r2SCAN+D4 predicts that MgZn5S4Se2 [P3m1] has a CBM effective mass of 0.18 m_e.